Computed values

| formula | symmetry | system | experiment | functional | remark | result |
|---|---|---|---|---|---|---|
| orthorhombic K3AuSn4 | Pmmn | neutral vacancy on the Sn sublattice (site 2 of 2), 32 atoms per supercell | - | HSE06 | doubtful | net μ_spin per cell 0.000 μB |
| orthorhombic MgCd2SSe2 | Immm | - | - | BLYP | - | computed direct band gap 0.411 eV |
| monoclinic MgCu5(100) | C2/m | 7.8 Å thick film | - | r2SCAN+D3(BJ)-ATM | - | WF 4.50 eV |
| cubic MgAuIn | F-43m | substitutional Ag on the In site, 1 out of 16 | - | PBEsol | doubtful | substitutional energy 0.64 eV |
| chalcopyrite CdSiAs2 | - | - | formation enthalpy -74.5 kJ/mol | r2SCAN | - | E_f -0.21 eV atom⁻¹ |
| Au2Ag8Zn | - | (001) film, about 12 Å thick (on the ordered crystal's own axes), with Cd for the outermost Ag | - | HSE06 | - | computed bandgap 0.00 eV |
| monoclinic Ag4Zn | C2/m | - | - | r2SCAN | - | cell parameter a 4.853 Å; b-axis lattice constant 14.70 Å; lattice parameter c 2.912 Å |
| orthorhombic Ra2PdO3 | Immm | - | - | HSE06 | - | computed bandgap 1.44 eV |
| trigonal TaMn3 | P3m1 | neutral vacancy on the Ta sublattice (next to 12 Mn and 4 Ta), 36 atoms per supercell | - | r2SCAN | not the ground state; doubtful | average outward movement of the atoms coordinating the defect site -0.006 Å; max. displacement of host atoms 0.067 Å |
| tetragonal Cu2SiTe4 | P-42m | substitutional In on the Cu site, 1 out of 8 | - | PBEsol | - | DOS within ~0.4 eV of E_F 0.575 states/eV per atom |
| monoclinic Ta2CSeS | P2/m | - | - | r2SCAN | - | DOS within ~0.4 eV of E_F 0.230 states/eV per atom |
| monoclinic Hf6C3N2O | C2/m | - | - | SevenNet-0 (machine-learned potential) | without LO-TO splitting | highest-frequency Γ mode without LO–TO splitting 616 cm⁻¹ |
| tetragonal Pd2AgCu5 | I4/mmm | substitutional Au on the Cu site (next to 2 Ag, 6 Cu and 4 Pd), 1 out of 20 | - | r2SCAN | - | DOS within ~0.4 eV of E_F 0.317 states/eV per atom |
| trigonal SrY2S3 | P-3m1 | substitutional P on the S site (next to 6 Y), 1 out of 12 | - | HSE06 | - | substitutional energy 0.20 eV |
| tetragonal RhPd12Ag3 | P4/mmm | neutral vacancy on the Pd sublattice (site 4 of 5), 32-atom simulation cell, with respect to the elemental phases | - | PBEsol | - | E_form 1.49 eV |
| open-framework Si (Si24) | - | substitutional Re dopant (site 2 of 3), 1 out of 36 | - | MS-B86bl | doubtful: it includes the strain energy of another functional's geometry | substitutional energy 3.76 eV |
| trigonal V3Mo2Cr4(10-10) | P-3m1 | 14.4 Å thick film | - | MACE-MPA-0 (machine-learned potential) | - | specific surface energy 3.13 J m⁻² |
| rhombohedral Ti4WAl2C3 | R3m | neutral W-on-Al antisite (next to 6 Al and 6 Ti), 40 atoms per supercell | - | r2SCAN | - | DOS within ~0.4 eV of E_F 0.413 states/eV per atom |
| monoclinic In2AlPSbAs | Pm | - | - | r2SCAN | - | theoretical density 4.847 g/cm^3; average distance from each atom to its closest neighbor 2.537 Å; cell parameter a 7.405 Å; b-axis lattice constant 4.278 Å; lattice parameter c 10.48 Å; conventional-cell β 90.07 deg |
| Sc4Ge2O | I4/mmm | Bi substituting for Ge, 1 in 10 | - | LDA | doubtful: it includes the strain energy of another functional's geometry | substitutional energy 0.37 eV |
| Ta8Ag | I4/mmm | In substituting for Ag, 1 in 5 | - | HSE06 | - | DOS within ~0.4 eV of E_F 0.690 states/eV per atom |
| orthorhombic ordered CaSe0.25Te0.75 | Cmmm | substitutional S on the Se site, 1 out of 4 | - | r2SCANh | - | computed largest gap near E_F 2.426 eV; computed electronic gap between occupied and empty levels 2.426 eV |
| orthorhombic LaPt | Cmcm | neutral vacancy on the La sublattice, 24-atom cell, La-rich growth conditions | - | PBEsol | - | E_form 3.50 eV |
| orthorhombic AgAsS | Pnma | neutral As-on-S antisite, 48-atom simulation cell, with respect to the elemental phases | - | r2SCAN+D3(BJ) | - | E_form 1.29 eV |